First-principles data

compound; symmetry; system; theory; remark; result
vanadium molybdenum nitride V2MoN3; R32, no. 155; -; PET-MAD-S 1.6 (machine-learned potential); -; "arithmetic mean of the Voigt and Reuss shear moduli 223.9 GPa; Young's modulus E in the Hill approximation 535.2 GPa; single-crystal elastic constant C11 559.7 GPa; single-crystal elastic constant C12 168.8 GPa; single-crystal elastic constant C13 111.0 GPa; single-crystal elastic constant C33 738.2 GPa"
tantalum niobium nitride TaNb5N10; Cm, no. 8; -; r2SCAN meta-GGA; -; "directionally averaged hole effective mass (harmonic mean) 0.568 m₀; highest Γ-point phonon frequency of the simulation cell 851.8 cm-1; energy of mixing ΔE_mix (reference states: Ta3N5 and Nb3N5, both in space group Cmcm) 1.076 meV/atom"
wurtzite-derived Mg2PN3; -; -; r2SCAN meta-GGA; -; largest N–ligand distance in the first coordination shell 1.689 angstrom
Mg6ZnGa intermetallic; Pm-3, no. 200; -; MS-PBEl; -; enthalpy of formation 0.0 eV/atom
NS2O; P-1; at 4 GPa; r2SCAN+D3(BJ); -; "unit-cell edge length a 3.736 angstrom; cell length b 7.423 angstrom; c-axis length 9.820 angstrom; volumetric mass density 2.564 g cm⁻³; mean nearest-neighbor separation 1.532 angstrom; minimum distance from O to its nearest neighbors 1.468 angstrom"
half-Heusler ZrPdGe; -; -; SevenNet-0+D3(BJ) (machine-learned potential); without LO-TO splitting; ω_max(Γ) 178 cm-1
Al2 As1 Ga2 Sb3; P3m1, no. 156; +2% (11-20) biaxial strain; DFT-LDA; -; V/N 28 Å³ per atom
Li1 Lu1 S1 Te1; P3m1, no. 156; -; DFT (PBEsol); -; me* 0.67 m₀